DFT results

PtNi3O6 (R3, No. 146) was studied in PBEsol (remark: not the ground state), where its formation energy equals -0.75 eV/atom. Within r2SCAN, TaNbC2 (C2/m) is found to have a formation energy of -0.59 eV/atom. La2IrRu2Ni (C2/m, No. 12) was studied in RPA@r²SCAN, where its formation energy equals -0.29 eV/atom. Ba4Mg3Zn (P4/mmm, No. 123) was studied in HSE06, where its formation energy equals -0.08 eV/atom. Within rMS-RPBEl, Mn3GaVSe8 (R3m, No. 160) (remark: doubtful: it includes the strain energy of another functional's geometry) is found to have a formation energy of -0.49 eV/atom. BaMn2PAs (I4mm, No. 107) was studied in r2SCAN (remark: doubtful: it includes the strain energy of another functional's geometry), where its formation energy equals -0.71 eV/atom. BeHgCuS3 (Imm2, No. 44) was studied in MACE-MPA-0 (machine-learned potential), where its formation energy equals -0.39 eV/atom. Within r2SCAN, LiCu2InTiSe4 (P-42m, No. 111) is found to have a formation energy of -0.76 eV/atom.